First-principles data

Formula & Symmetry & Case & Theory & Remark & Result \\
\hline
Al3 Cu2 & #164 & substitutional Na on the Al site (11-fold site), 1 out of 27 & DFT-PBEsol & doubtful & substitution energy E$_{sub}$ 0.91 eV \\
Al2 Au2 Y1 & #139 & - & DFT-r2SCAN & - & V/N 19.6 Å³/atom \\
Cu5 Ru1 & #12 & (100) face, film 11.5 angstroms in thickness & PET-OMAD-S (machine-learned potential) & - & surface energy σ 1.83 J/m2 \\
Rh8 Ti1 & #139 & - & DFT-PBEsol & - & V/N 13.7 Å³/atom \\
Cu2 Pt3 Ti1 & #10 & - & DFT-HSE06 & - & V/N 14.0 Å³/atom \\
Ga1 In3 Sb4 & #221 & - & DFT-r2SCAN & doubtful: the cell and its end members may not have kept one structure & energy relative to the composition-weighted average of InSb and GaSb in their Fm-3m forms 22.36 meV atom⁻¹ \\
Ag1 Ir3 Sn4 Sr2 & #115 & neutral vacancy on the Sn sublattice (site 2 of 3), 30-atom cell, chemical potentials of the pure elements & rev-vdW-DF2 & doubtful: it includes the strain energy of another functional's geometry & formation energy E$_{f}$ 2.27 eV \\
Ni5 O3 S5 & #8 & - & DFT-r2SCAN & - & density of states N(E) averaged over approximately E$_{F}$ ± 0.4 eV 0.554 states/eV per atom \\
magnesium sulphate & #82 & (100) face, film 5.2 angstroms in thickness & r2SCAN+D3(BJ) & - & ionization potential 8.55 eV \\
La3Ag2Al7 & R-3m & neutral La vacancy (20-fold site), 48-atom cell & AM05 & - & density of states N(E) averaged over approximately E$_{F}$ ± 0.4 eV 0.455 states/eV per atom \\
aluminum monoselenide & #186 & atomically thin sheet, 1-layer & rev-vdW-DF2 & - & conduction band minimum below the vacuum level 4.01 eV \\
Cu1 Hf4 P1 & #124 & (101) face, film 4.0 angstroms in thickness & DFT-HSE06 & - & density of states N(E) averaged over approximately E$_{F}$ ± 0.2 eV 0.696 states/eV per atom \\
Na1 O8 S2 Tm1 & #11 & (010) face, film 10.3 angstroms in thickness & DFT-PBEsol & - & ionization potential 7.02 eV \\
Mo2 V7 & #12 & (100) face, film 9.0 angstroms in thickness & r2SCAN+rVV10 & - & density of states N(E) averaged over approximately E$_{F}$ ± 0.2 eV 1.092 states/eV per atom \\
Ag1 Au2 Ba1 Ga1 & #119 & neutral vacancy on the Au sublattice, cell size N$_{atoms}$ = 25 & r2SCAN+SOC & - & density of states N(E) averaged over approximately E$_{F}$ ± 0.4 eV 0.442 states/eV per atom \\
Sc6 Si1 Zn5 & #65 & neutral vacancy on the Sc sublattice (8-fold site), 36-atom cell, chemical potentials of the pure elements & PET-OMat-S (machine-learned potential) & - & formation energy E$_{f}$ 1.99 eV \\
As1 Ba1 Bi1 Cu1 & #129 & (100) face, film 4.4 angstroms in thickness & DFT (LDA) & doubtful & density of states N(E) averaged over approximately E$_{F}$ ± 0.2 eV 0.401 states/eV per atom \\
BaMgAuZn & R3m & (11-20) surface, 7.0 Å film & DFT-PBEsol & - & work function φ 3.16 eV \\
TeO3 & R-3c & Au substituting for Te, 12.5% Au & vdW-DF-cx & doubtful & cell spin magnetic moment 0.411 Bohr magnetons; highest spin magnetic moment among all atomic sites 0.046 Bohr magnetons \\
WRuGe2 & Fm-3m & neutral W-on-Ge antisite, 32-atom cell & HISS & - & density of states N(E) averaged over approximately E$_{F}$ ± 0.4 eV 0.753 states/eV per atom \\
sodium hexatitanate & #12 & substitutional Pb on the Na site, 1 out of 4 & DFT-PBEsol & doubtful & cell spin magnetic moment 0.329 Bohr magnetons; highest spin magnetic moment among all atomic sites 0.041 Bohr magnetons \\
Mo1 Se6 Te2 W3 & #8 & substitutional I on the Te site, 1 out of 4 & DFT-HSE06 & doubtful: it includes the strain energy of another functional's geometry & substitution energy E$_{sub}$ 1.49 eV \\
Cl2 Cs1 & #12 & (010) face, film 7.1 angstroms in thickness & HLE16 & - & conduction band minimum below the vacuum level 5.60 eV \\
Cs2 F2 I4 Ru1 & #139 & - & DFT-HSE06 & - & net magnetization 0.22 μB per atom \\